mercury cadmium selenide (HgCdSe2) in P3m1, no. 156; PBE; bulk modulus: 44 GPa
TiSn2S6, sheet, +2.25% biaxial strain in its plane; HSE06; ionization energy: 7.19 eV
Si5C in I-4m2, -2% uniaxial strain along [001]; Tersoff (force field) (remark: doubtful: it relaxed to a cell whose proportions differ from the given one's by over 8%); energy relative to the unstrained cell: 2.344 meV/atom; uniaxial stress, positive in tension: -2.292 GPa
NaAg2PS4 in P-42c, no. 112; LDA; formation energy: -0.44 eV per atom